crystal; symmetry; system; method; result
MgCd; -; (110) film, about 8 Å thick; PBE; "a-axis length 5.212 angstrom; b-axis lattice constant 6.022 angstrom; average distance from each atom to its closest neighbor 2.980 angstrom; height difference Δz between the highest and lowest atoms 6.065 angstrom"
SnGe2Si3N8; Pm; -; PBEsol; "a-axis length 7.930 angstrom; b-axis lattice constant 3.044 angstrom; length of lattice vector c 7.990 angstrom"
In3GaP4; P-43m; -; PBE; a-axis length 5.844 angstrom
R8 Ge; R-3; substitutional Ga (site 2 of 2), on 1 of 32 sublattice sites; PBE; "a-axis length 9.981 angstrom; length of lattice vector c 5.981 angstrom; average bond length at the dopant site (4 nearest neighbors) 2.521 angstrom; change in cell volume per atom -0.337 %"